| crystal | case | method | remark | binding energy to a neighbouring Ir vacancy (positive if they attract) [eV] | barrier to hop into a neighbouring Ir vacancy [eV] |
|---|---|---|---|---|---|
| Ga on Ir's site in amorphous Ir45Ta55 | mean over sites | r2SCAN meta-GGA | not checked against measurements; a learned potential made the glass; only 2 sites gave a value; sites were chosen for an easy hop of the host's atom | -0.09 | 0.82 |